Computed values

Calculations on the Mg-Cu-Ga compound Mg₃Cu₂Ga₃ in Cmcm with DFT (r2SCAN) yield a resistivity times mean free path along worst axis of 17.8 ×10⁻¹⁶ Ω m².